Computed values

## orthorhombic VCr2Ga (Ama2, No. 40)
r2SCAN meta-GGA results
remark: without LO-TO splitting
maximum zone-center phonon frequency (no LO-TO splitting): 269 cm⁻¹

## Ca4PNSe (Cmcm)
r2SCAN meta-GGA results
remark: has imaginary modes; without LO-TO splitting
maximum zone-center phonon frequency (no LO-TO splitting): 533 cm⁻¹

## monoclinic C4H6FO6Tb (C2/m, No. 12)
r²SCAN+rVV10 results
remark: has imaginary modes; without LO-TO splitting
maximum zone-center phonon frequency (no LO-TO splitting): 3520 cm⁻¹

## anti-CdI2-type Ti2O
r2SCAN meta-GGA results
remark: without LO-TO splitting
maximum zone-center phonon frequency (no LO-TO splitting): 498 cm⁻¹